First-principles data

Formula & Space group & Method & Result \\
\hline
Na3AmBr6 & R3 & HSE06 & computed least direct gap 2.59 eV \\
monoclinic C16H12MnN8 & C2/c & HSE06 & computed least direct gap 3.82 eV \\
triclinic Na2SnS3·7H2O & P-1 & r2SCAN+rVV10 & computed least direct gap 3.07 eV; computed band gap with spin-orbit coupling 3.07 eV \\
rhombohedral Ta3P6TeO24 & R3 & HSE06 & computed least direct gap 0.94 eV \\